Computed values

Calculations on Ge4RuP4 in P1 (+3% biaxial strain in the (001) plane) with HSE06 yield a minimum optical phonon frequency ω_min at the Γ point (imaginary modes negative) of 136.9 1/cm.
With r²SCAN, we obtain for LaPdSn in P6̄2m, #189 (under uniaxial strain of +1.5% in the [112̄0] direction) a minimum optical phonon frequency ω_min at the Γ point (imaginary modes negative) of 72.25 1/cm.